- MgMnF4 (Cmc21): GGA-PBE calculated minimum vertical gap between the valence and conduction bands 2.57 eV
- MgPbF₆ (R-3, No. 148): HSE06 calculated minimum vertical gap between the valence and conduction bands 5.50 eV
- NaFeO₂·H₂O (P2₁2₁2₁, No. 19): r²SCAN+rVV10 calculated minimum vertical gap between the valence and conduction bands 2.86 eV
- TiLiNS (Pmmn, No. 59): HSE06 calculated minimum vertical gap between the valence and conduction bands 1.30 eV
- Mn₃Na₂S₄ (Ibam, No. 72): r²SCAN+rVV10 calculated minimum vertical gap between the valence and conduction bands 1.95 eV
- Pd₂PbO₆ (P-31m, No. 162): HSE06 calculated minimum vertical gap between the valence and conduction bands 1.27 eV
- ordered KSn₀.₅Ge₀.₅F₃ (R3, No. 146): HSE06 calculated minimum vertical gap between the valence and conduction bands 5.40 eV
- NaLiCl2 (P41212): r²SCAN calculated minimum vertical gap between the valence and conduction bands 6.39 eV